1. F-43m CuI(110) on F-43m InP(110): r²SCAN+rVV10 separation work 1.08 J m-2, shortest interfacial contact distance 2.19 Å, interfacial dipole -0.0701 eV